{"compound": "Ga4AlN3As2", "space_group": "Imm2", "method": "r2SCAN", "volume per atom [Å^3/atom]": 14.9}
{"compound": "gallium tantalate", "space_group": "Cmmm", "system": "+3% uniaxial deformation along [100]", "method": "rSCAN", "volume per atom [Å^3/atom]": 11.1}